Computed values

Calculations on Sc2Ni2Ga (Immm) with DFT-r2SCAN yield a scandium electric field gradient (V_zz) of 1.62 ×10²¹ V/m², a Sc quadrupolar asymmetry parameter η_Q of 0.45, an absolute value of the nuclear quadrupole coupling constant of scandium of 8.63 MHz, a highest ν_NQR(Sc) of 1.81 MHz, a nickel electric field gradient (V_zz) of 5.87 ×10²¹ V/m² and a Ni quadrupolar asymmetry parameter η_Q of 0.09. With r²SCAN+U+rVV10, we obtain for CsTl2WBr8 (P2/m) a tungsten electric field gradient (V_zz) of -19.0 ×10²¹ V/m² and a W quadrupolar asymmetry parameter η_Q of 0.19. With DFT-r2SCAN, we obtain for CaAu4As (F-43m) a calcium electric field gradient (V_zz) of 0.00 ×10²¹ V/m² and an arsenic electric field gradient (V_zz) of 0.00 ×10²¹ V/m². Calculations on Nb5Ni4P4 (I4/m) with DFT-r2SCAN yield a nickel electric field gradient (V_zz) of -2.48 ×10²¹ V/m², a Ni quadrupolar asymmetry parameter η_Q of 0.42, an absolute value of the nuclear quadrupole coupling constant of nickel of 9.72 MHz, a highest ν_NQR(Ni) of 5.00 MHz, a phosphorus electric field gradient (V_zz) of -1.14 ×10²¹ V/m² and a P quadrupolar asymmetry parameter η_Q of 0.95. Calculations on InZrTaO6 (P-31c) with DFT-r2SCAN yield an oxygen electric field gradient (V_zz) of 4.88 ×10²¹ V/m², an O quadrupolar asymmetry parameter η_Q of 0.34, an absolute value of the nuclear quadrupole coupling constant of oxygen of 3.02 MHz and a highest ν_NQR(O) of 0.887 MHz. Calculations on MoB2 (P6_3/mmc) with DFT-r2SCAN yield a molybdenum electric field gradient (V_zz) of -4.45 ×10²¹ V/m², a Mo quadrupolar asymmetry parameter η_Q of 0.00, an absolute value of the nuclear quadrupole coupling constant of molybdenum of 2.37 MHz and a highest ν_NQR(Mo) of 0.710 MHz. Calculations on Na3Cd2PaS6 (C2/m) with DFT-r2SCAN yield a cadmium electric field gradient (V_zz) of 0.77 ×10²¹ V/m², a Cd quadrupolar asymmetry parameter η_Q of 0.05, a protactinium electric field gradient (V_zz) of -3.72 ×10²¹ V/m² and a Pa quadrupolar asymmetry parameter η_Q of 0.21. With DFT-r2SCAN, we obtain for Al2Ti5N3 (R-3m) an aluminum electric field gradient (V_zz) of -4.03 ×10²¹ V/m², an Al quadrupolar asymmetry parameter η_Q of 0.00, an absolute value of the nuclear quadrupole coupling constant of aluminum of 14.3 MHz and a highest ν_NQR(Al) of 4.28 MHz. With DFT-r2SCAN, we obtain for Ti2Pd3Pt3 (P6_3/mmc) a palladium electric field gradient (V_zz) of -8.35 ×10²¹ V/m², a Pd quadrupolar asymmetry parameter η_Q of 0.06, an absolute value of the nuclear quadrupole coupling constant of palladium of 133 MHz and a highest ν_NQR(Pd) of 39.9 MHz. With r²SCAN+rVV10, we obtain for K3Ba2NpS6 (C2/m) a barium electric field gradient (V_zz) of 7.55 ×10²¹ V/m², a Ba quadrupolar asymmetry parameter η_Q of 0.00, an absolute value of the nuclear quadrupole coupling constant of barium of 43.1 MHz and a highest ν_NQR(Ba) of 21.6 MHz. With r²SCAN+U+rVV10, we obtain for Fe2CrBr8 (Cm) a chromium electric field gradient (V_zz) of 0.51 ×10²¹ V/m², a Cr quadrupolar asymmetry parameter η_Q of 0.19, an absolute value of the nuclear quadrupole coupling constant of chromium of 1.84 MHz and a highest ν_NQR(Cr) of 0.923 MHz. Calculations on Zr3Cu2Zn (Cmmm) with DFT-r2SCAN yield a copper electric field gradient (V_zz) of -0.85 ×10²¹ V/m², a Cu quadrupolar asymmetry parameter η_Q of 0.03, an absolute value of the nuclear quadrupole coupling constant of copper of 4.50 MHz, a highest ν_NQR(Cu) of 2.25 MHz, a zinc electric field gradient (V_zz) of -0.18 ×10²¹ V/m² and a Zn quadrupolar asymmetry parameter η_Q of 0.50. With DFT-r2SCAN, we obtain for PdCuAu2 (P4/mmm) a palladium electric field gradient (V_zz) of 0.72 ×10²¹ V/m², a Pd quadrupolar asymmetry parameter η_Q of 0.00, an absolute value of the nuclear quadrupole coupling constant of palladium of 11.5 MHz, a highest ν_NQR(Pd) of 3.44 MHz, a copper electric field gradient (V_zz) of -0.75 ×10²¹ V/m² and a Cu quadrupolar asymmetry parameter η_Q of 0.00. With DFT-r2SCAN, we obtain for NaFeIO6 (P312) a sodium electric field gradient (V_zz) of -0.55 ×10²¹ V/m², a Na quadrupolar asymmetry parameter η_Q of 0.42, an absolute value of the nuclear quadrupole coupling constant of sodium of 1.39 MHz, a highest ν_NQR(Na) of 0.716 MHz, an iron electric field gradient (V_zz) of -13.0 ×10²¹ V/m² and a Fe quadrupolar asymmetry parameter η_Q of 0.63. With DFT-r2SCAN, we obtain for La2Pt4AuSi3 (P-4m2) a lanthanum electric field gradient (V_zz) of 4.37 ×10²¹ V/m², a La quadrupolar asymmetry parameter η_Q of 0.94, an absolute value of the nuclear quadrupole coupling constant of lanthanum of 21.8 MHz and a highest ν_NQR(La) of 4.22 MHz. Calculations on Cu5(SeO3)4Cl2 (P2_1/c) with r²SCAN+U yield a chlorine electric field gradient (V_zz) of -10.9 ×10²¹ V/m², a Cl quadrupolar asymmetry parameter η_Q of 0.26, an absolute value of the nuclear quadrupole coupling constant of chlorine of 21.6 MHz and a highest ν_NQR(Cl) of 10.9 MHz. With r²SCAN+U, we obtain for CoNpF6 (R-3m) a cobalt electric field gradient (V_zz) of 9.15 ×10²¹ V/m², a Co quadrupolar asymmetry parameter η_Q of 0.00, an absolute value of the nuclear quadrupole coupling constant of cobalt of 92.9 MHz, a highest ν_NQR(Co) of 19.9 MHz, a fluorine electric field gradient (V_zz) of 8.11 ×10²¹ V/m² and a F quadrupolar asymmetry parameter η_Q of 0.07. Calculations on SrNi2P (R-3m) with DFT-r2SCAN yield a strontium electric field gradient (V_zz) of -8.82 ×10²¹ V/m², a Sr quadrupolar asymmetry parameter η_Q of 0.00, an absolute value of the nuclear quadrupole coupling constant of strontium of 65.1 MHz, a highest ν_NQR(Sr) of 10.8 MHz, a nickel electric field gradient (V_zz) of 4.51 ×10²¹ V/m² and a Ni quadrupolar asymmetry parameter η_Q of 0.00. Calculations on Pd4Au5Zn (P4/mmm) with DFT-r2SCAN yield a zinc electric field gradient (V_zz) of -0.82 ×10²¹ V/m², a Zn quadrupolar asymmetry parameter η_Q of 0.00, an absolute value of the nuclear quadrupole coupling constant of zinc of 2.42 MHz and a highest ν_NQR(Zn) of 0.727 MHz. With r²SCAN+rVV10, we obtain for Ag4IBr3 (Pmn2_1) an iodine electric field gradient (V_zz) of 2.17 ×10²¹ V/m², an I quadrupolar asymmetry parameter η_Q of 0.37, an absolute value of the nuclear quadrupole coupling constant of iodine of 36.1 MHz and a highest ν_NQR(I) of 10.5 MHz. Calculations on Mg3Rh4Ga (P4/mmm) with DFT-r2SCAN yield a gallium electric field gradient (V_zz) of 0.05 ×10²¹ V/m², a Ga quadrupolar asymmetry parameter η_Q of 0.00, an absolute value of the nuclear quadrupole coupling constant of gallium of 0.190 MHz and a highest ν_NQR(Ga) of 0.095 MHz. Calculations on Sc7Zr (Pmm2) with DFT-r2SCAN yield a zirconium electric field gradient (V_zz) of 4.42 ×10²¹ V/m², a Zr quadrupolar asymmetry parameter η_Q of 0.62, an absolute value of the nuclear quadrupole coupling constant of zirconium of 18.8 MHz and a highest ν_NQR(Zr) of 5.29 MHz. Calculations on GdBi2O4Br (P4/mmm) with DFT-r2SCAN yield a gadolinium electric field gradient (V_zz) of -6.37 ×10²¹ V/m², a Gd quadrupolar asymmetry parameter η_Q of 0.00, an absolute value of the nuclear quadrupole coupling constant of gadolinium of 195 MHz, a highest ν_NQR(Gd) of 97.7 MHz, a bismuth electric field gradient (V_zz) of -21.6 ×10²¹ V/m² and a Bi quadrupolar asymmetry parameter η_Q of 0.00. With r²SCAN+rVV10, we obtain for KC6OF5·2H2O (C2/c) a potassium electric field gradient (V_zz) of -1.77 ×10²¹ V/m², a K quadrupolar asymmetry parameter η_Q of 0.77, an absolute value of the nuclear quadrupole coupling constant of potassium of 2.58 MHz and a highest ν_NQR(K) of 1.41 MHz.